Calculated properties

We ran rev-vdW-DF2 on the band of the Si-H stretch of SiH bonded to three Mo (one mode per cell) at the reacting site after the step SiH4 → SiH3* + H* on bare molybdenum (110) substrate (cell area 1.1 nm²) (remark: the product may have lower forms) and found that its mean length of the stretching bonds is 1.497 Å.

When an O atom (neighbours Ga at 1.84 Å (which has 5 O), Ga at 1.93 Å (5 O), Ga at 1.94 Å (5 O)) in Ga2O3 with an amorphous structure (quenched, defect-free, sample ID 5, 1 eV broadening applied, energy calibrant: measured ZnO peak) is calculated with r2SCAN with a full core hole (remark: such values missed their lab check; a learned potential made the glass), the onset of the O K-edge absorption (where the cross-section reaches 0.25 Mb) is 532.32 eV, the centroid of the O K-edge absorption (over 528 to 548 eV) is 539.37 eV, the peak energy of the O K-edge absorption (1st of 4 peaks) is 534.0 eV, the peak energy of the O K-edge absorption (2nd of 4 peaks) is 536.7 eV, the peak energy of the O K-edge absorption (3rd of 4 peaks) is 539.7 eV and the peak energy of the O K-edge absorption (4th of 4 peaks) is 542.5 eV.

When a Tc dopant on a Zr site (TcZr) in monoclinic ZrO2 (total magnetization (μB): 3 for q = 0, 2 for q = -1) is calculated with r2SCAN meta-GGA (remark: such barriers missed their lab check, and real ones can be far lower), the Marcus capture barrier (electron capture at charge 0) is 0.00 eV.

When the recoil ejection of TiO from the surface of initially bare TiN(100), then modified (N replaced by O: 2.8 per nm²) (kick along the outward normal to the group TiO as a whole with ligands that it shared with its neighbours, which has 3 Ti-N, 1 Ti-O and 4 O-Ti bonds to the surface and whose Ti lies 0.22 Å below the highest atom, 0.71 nm² cell at 0 K, one trajectory after a recoil of 11.07 eV) is calculated with r2SCAN molecular dynamics, the gain in potential energy (at 9.24 fs) is 1.26 eV, the gain in potential energy (at 19.42 fs) is 2.96 eV, the gain in potential energy (at 30.68 fs) is 4.74 eV, the gain in potential energy (at 43.76 fs) is 5.97 eV, the gain in potential energy (at 59.07 fs) is 7.27 eV and the gain in potential energy (at 78.57 fs) is 8.36 eV.